Calculated properties

- Gd$_{3}$AlO (Pm$\bar{3}$m): r2SCAN phonon mean free path at 50% cumulative lattice thermal conductivity at room temperature (BTE, r2SCAN) 28.3 nm, four-phonon contribution to the total scattering rate of heat-carrying phonons at room temperature (BTE, r2SCAN) 12.0 %
- Ni$_{3}$In$_{7}$ (Im$\bar{3}$m): r2SCAN phonon mean free path at 50% cumulative lattice thermal conductivity at room temperature (BTE, r2SCAN) 31.1 nm, four-phonon contribution to the total scattering rate of heat-carrying phonons at room temperature (BTE, r2SCAN) 9.5 %, increase in κ$_{L}$ from natural abundance to isotopically pure at room temperature in r2SCAN 0.1 %
- GdSbTe3 (R3m): r2SCAN+rVV10 phonon mean free path at 50% cumulative lattice thermal conductivity at room temperature (BTE, r2SCAN) 27.4 nm, four-phonon contribution to the total scattering rate of heat-carrying phonons at room temperature (BTE, r2SCAN) 6.3 %
- Sb8Te9 (R-3m): r2SCAN+rVV10 phonon mean free path at 50% cumulative lattice thermal conductivity at room temperature (BTE, r2SCAN) 9.5 nm, four-phonon contribution to the total scattering rate of heat-carrying phonons at room temperature (BTE, r2SCAN) 11.2 %
- Pb$_{2}$OSe (P2$_{1}$/m): r2SCAN+rVV10 phonon mean free path at 50% cumulative lattice thermal conductivity at room temperature (BTE, r2SCAN) 10.4 nm, four-phonon contribution to the total scattering rate of heat-carrying phonons at room temperature (BTE, r2SCAN) 11.6 %
- Sn$_{5}$Se$_{7}$ (C2/m): r2SCAN phonon mean free path at 50% cumulative lattice thermal conductivity at room temperature (BTE, r2SCAN) 5.8 nm, four-phonon contribution to the total scattering rate of heat-carrying phonons at room temperature (BTE, r2SCAN) 10.8 %, increase in κ$_{L}$ from natural abundance to isotopically pure at room temperature in r2SCAN 0.6 %
- lukkulaisvaaraite (Ag$_{2}$Pd$_{14}$Te$_{9}$): r2SCAN phonon mean free path at 50% cumulative lattice thermal conductivity at room temperature (BTE, r2SCAN) 16.0 nm, four-phonon contribution to the total scattering rate of heat-carrying phonons at room temperature (BTE, r2SCAN) 10.8 %
- Li$_{2}$Sr$_{2}$Si$_{5}$O$_{13}$ (P$\bar{1}$): r2SCAN phonon mean free path at 50% cumulative lattice thermal conductivity at room temperature (BTE, r2SCAN) 6.7 nm, isotope-pure κ$_{ph}$ at room temperature, averaged over directions (BTE, r2SCAN) 1.75 W/m·K, four-phonon contribution to the total scattering rate of heat-carrying phonons at room temperature (BTE, r2SCAN) 19.0 %
- NaGd4S5 (Immm): r2SCAN phonon mean free path at 50% cumulative lattice thermal conductivity at room temperature (BTE, r2SCAN) 170.5 nm, four-phonon contribution to the total scattering rate of heat-carrying phonons at room temperature (BTE, r2SCAN) 14.3 %
- tetragonal Ag2HgSnTe4 (I-42m): r2SCAN+rVV10 phonon mean free path at 50% cumulative lattice thermal conductivity at room temperature (BTE, r2SCAN) 30.9 nm, four-phonon contribution to the total scattering rate of heat-carrying phonons at room temperature (BTE, r2SCAN) 39.6 %
- Ca$_{5}$Nb$_{4}$O$_{15}$ (P$\bar{3}$c1): r2SCAN phonon mean free path at 50% cumulative lattice thermal conductivity at room temperature (BTE, r2SCAN) 11.7 nm, four-phonon contribution to the total scattering rate of heat-carrying phonons at room temperature (BTE, r2SCAN) 16.6 %
- In$_{2}$SnSe (I$\bar{4}$2d): r2SCAN+rVV10 phonon mean free path at 50% cumulative lattice thermal conductivity at room temperature (BTE, r2SCAN) 98.5 nm, four-phonon contribution to the total scattering rate of heat-carrying phonons at room temperature (BTE, r2SCAN) 20.2 %
- Ce$_{5}$Ti$_{2}$O$_{12}$ (C2/m): r2SCAN phonon mean free path at 50% cumulative lattice thermal conductivity at room temperature (BTE, r2SCAN) 49.9 nm, four-phonon contribution to the total scattering rate of heat-carrying phonons at room temperature (BTE, r2SCAN) 7.8 %
- YIr$_{2}$O$_{6}$ (P$\bar{3}$1m): r2SCAN phonon mean free path at 50% cumulative lattice thermal conductivity at room temperature (BTE, r2SCAN) 33.0 nm, four-phonon contribution to the total scattering rate of heat-carrying phonons at room temperature (BTE, r2SCAN) 3.3 %, increase in κ$_{L}$ from natural abundance to isotopically pure at room temperature in r2SCAN 0.24 %
- BaMn$_{2}$P$_{2}$ (I4/mmm): r2SCAN phonon mean free path at 50% cumulative lattice thermal conductivity at room temperature (BTE, r2SCAN) 22.8 nm, four-phonon contribution to the total scattering rate of heat-carrying phonons at room temperature (BTE, r2SCAN) 10.7 %
- InAsTe$_{3}$ (P2$_{1}$/m): r2SCAN+rVV10 phonon mean free path at 50% cumulative lattice thermal conductivity at room temperature (BTE, r2SCAN) 21.2 nm, four-phonon contribution to the total scattering rate of heat-carrying phonons at room temperature (BTE, r2SCAN) 6.5 %
- In$_{2}$BiP (I$\bar{4}$2d): r2SCAN+rVV10 phonon mean free path at 50% cumulative lattice thermal conductivity at room temperature (BTE, r2SCAN) 145.0 nm, four-phonon contribution to the total scattering rate of heat-carrying phonons at room temperature (BTE, r2SCAN) 22.0 %
- TlDy3Te2 (Immm): r2SCAN phonon mean free path at 50% cumulative lattice thermal conductivity at room temperature (BTE, r2SCAN) 37.5 nm, four-phonon contribution to the total scattering rate of heat-carrying phonons at room temperature (BTE, r2SCAN) 12.6 %
- ordered In$_{0.5}$Al$_{0.5}$O (R$\bar{3}$m): r2SCAN+rVV10 phonon mean free path at 50% cumulative lattice thermal conductivity at room temperature (BTE, r2SCAN) 51.9 nm, four-phonon contribution to the total scattering rate of heat-carrying phonons at room temperature (BTE, r2SCAN) 9.4 %
- Ba$_{3}$Co$_{2}$O$_{9}$ (R$\bar{3}$c): r2SCAN phonon mean free path at 50% cumulative lattice thermal conductivity at room temperature (BTE, r2SCAN) 21.9 nm, four-phonon contribution to the total scattering rate of heat-carrying phonons at room temperature (BTE, r2SCAN) 6.9 %
- La$_{3}$GdO (Pm$\bar{3}$m): r2SCAN phonon mean free path at 50% cumulative lattice thermal conductivity at room temperature (BTE, r2SCAN) 28.9 nm, four-phonon contribution to the total scattering rate of heat-carrying phonons at room temperature (BTE, r2SCAN) 18.0 %
- Y$_{3}$GaS$_{2}$ (Immm): r2SCAN phonon mean free path at 50% cumulative lattice thermal conductivity at room temperature (BTE, r2SCAN) 60.6 nm, four-phonon contribution to the total scattering rate of heat-carrying phonons at room temperature (BTE, r2SCAN) 6.4 %, increase in κ$_{L}$ from natural abundance to isotopically pure at room temperature in r2SCAN 1.3 %
- InSb(P$_{2}$O$_{7}$)$_{2}$ (Pna2$_{1}$): r2SCAN phonon mean free path at 50% cumulative lattice thermal conductivity at room temperature (BTE, r2SCAN) 33.7 nm, four-phonon contribution to the total scattering rate of heat-carrying phonons at room temperature (BTE, r2SCAN) 27.3 %
- ScP$_{5}$O$_{14}$ (Pnma): r2SCAN phonon mean free path at 50% cumulative lattice thermal conductivity at room temperature (BTE, r2SCAN) 8.7 nm, isotope-pure κ$_{ph}$ at room temperature, averaged over directions (BTE, r2SCAN) 2.11 W/m·K, four-phonon contribution to the total scattering rate of heat-carrying phonons at room temperature (BTE, r2SCAN) 13.4 %